DFT results

We ran rev-vdW-DF2 on Fe2Au3Ge (P63/mmc) (on the lattice of Fe2Cu3Ge) and found that its net magnetic moment μ is 0.80 Bohr magnetons per atom.